First-principles data

We ran vdW-DF2 on Ag2Si (P4/nmm) and found that its density of states within about 0.2 eV of the Fermi energy is 0.424 states/eV per atom.
When CsRbAuF6 (Cm) (+3% biaxial strain in the (010) plane, other dimensions held) is calculated with r²SCAN+SOC (remark: doubtful: the average over energy may be far from the value at the Fermi level itself, and can even change the other way), the density of states within about 0.2 eV of the Fermi energy is 0.605 states/eV per atom.
When ZnCo3Ge2 (P6/mmm) is calculated with r²SCAN+rVV10, the density of states within about 0.2 eV of the Fermi energy is 0.557 states/eV per atom, the spin polarization P close to the Fermi level is -37.02 % and the largest local magnetic moment (spin contribution) is 0.791 μB.
We ran DFT (LDA) on KAg2SbSe4 (I-42m) (under biaxial strain of +1% in the (100) plane) and found that its density of states within about 0.2 eV of the Fermi energy is 0.022 states/eV per atom.
We ran mBEEF on BaScSn (P4/nmm) and found that its density of states within about 0.2 eV of the Fermi energy is 1.153 states/eV per atom.
We ran DFT-PBEsol on Mg3Pt2AuGa3 (P-62m) (remark: doubtful) and found that its density of states within about 0.2 eV of the Fermi energy is 0.354 states/eV per atom.
When Zr4PdZn (P4/mmm) is calculated with LDA (VWN)+SOC, the density of states within about 0.2 eV of the Fermi energy is 0.707 states/eV per atom.
When C15b MgCu4Sn is calculated with OFR2, the density of states within about 0.2 eV of the Fermi energy is 0.149 states/eV per atom.
When SbSO (I4/mmm) (uniaxial [110] strain of +2%) is calculated with DFT-PBEsol, the density of states within about 0.2 eV of the Fermi energy is 0.115 states/eV per atom, the strain-induced change in total energy is 4.096 meV per atom and the applied uniaxial stress (σ > 0 for tension) is 3.663 GPa.
When Ba2IrPdO6 (Fm-3m) (lattice parameters set to Ba2IrNiO6 values) is calculated with DFT (LDA), the density of states within about 0.2 eV of the Fermi energy is 1.184 states/eV per atom.
When PtPd2 (I4/mmm) is calculated with DFT-PBEsol, the density of states within about 0.2 eV of the Fermi energy is 2.044 states/eV per atom, the average Fermi velocity is 2.943 10⁵ m/s, the Hill-averaged shear modulus GH is 61.64 GPa, the Young's modulus (Voigt–Reuss–Hill average) is 169.9 GPa, the elastic stiffness c11 is 339.4 GPa and the elastic stiffness c12 is 156.8 GPa.
When In4LaY (F-43m) is calculated with mBEEF, the density of states within about 0.2 eV of the Fermi energy is 0.524 states/eV per atom.